Computed values

ZrTaSn2S8 (C2/m, monoclinic) by HSE06 -> density of states within about 0.4 eV of the Fermi energy 0.215 states/eV per atom